Calculated properties

PBEsol run on Mg₂La₃In (Cmmm, orthorhombic) (remark: doubtful: the average over energy may be far from the value at the Fermi level itself, and can even change the other way) finished: DOS within ~0.2 eV of E_F = 1.075 states/eV per atom
SCAN+rVV10 run on ZrIn2Si (I4/mmm) finished: ΔH_f = -0.3 eV atom⁻¹
HSE06 run on Rb2SiF2Cl4 (C2/m) finished: ΔH_f = -2.2 eV atom⁻¹
PBEsol run on Zn₂AlGa₃O₈ (R3̄m, rhombohedral) finished: volume per atom = 10 A^3/atom
SevenNet-0 (machine-learned potential) run on ordered Mg₀.₅Cd₀.₅S (R3̄m, rhombohedral) (remark: without LO-TO splitting) finished: highest-frequency Γ mode without LO–TO splitting = 372 1/cm
PET-OMat-S (machine-learned potential) run on Ba₄Ga₃Si₅ (P3m1, trigonal) finished: volume per atom = 27 A^3/atom
PET-OMAD-S (machine-learned potential) run on K3TaS2Se2 (Fmm2) finished: volume per atom = 30 A^3/atom
SCAN run on germanium carbide (P4₂/mnm, tetragonal) finished: computed VBM–CBM gap = 2.4 eV
PET-OMAD-S (machine-learned potential) run on BaCaGa (I4mm, tetragonal) finished: bulk modulus B_0 = 20 GPa
PBEsol run on TiTaGaC (P3̄m1, trigonal), -3% biaxial strain in the (0001) plane (remark: without LO-TO splitting) finished: highest-frequency Γ mode without LO–TO splitting = 725 1/cm
PET-MAD-S 1.6+D3(BJ) (machine-learned potential) run on MoBr₆ (P3̄1m, trigonal), at 1.5 GPa (remark: without LO-TO splitting) finished: highest-frequency Γ mode without LO–TO splitting = 249 1/cm
r²SCAN run on Mo₃As (Pm3̄n, cubic) finished: volume per atom = 15 A^3/atom
r²SCAN run on BaAg₂HfSe₃S (P1, triclinic) (remark: without LO-TO splitting) finished: highest-frequency Γ mode without LO–TO splitting = 351 1/cm
SevenNet-0 (machine-learned potential) run on Ba₂N₂H (C2/c, monoclinic) finished: ΔH_f = -0.6 eV atom⁻¹
PBEsol run on RuCo₂Ga (Fm3̄m, cubic) finished: elastic stiffness constant C12 = 202.3 GPa, elastic stiffness constant C44 = 126.9 GPa, largest local magnetic moment (spin contribution) = 1.491 μB, Poisson's ratio (Voigt–Reuss–Hill average) = 0.358
PBEsol run on BaSr₂CaSe₃S (Pm, monoclinic) finished: ΔH_f = -2.1 eV atom⁻¹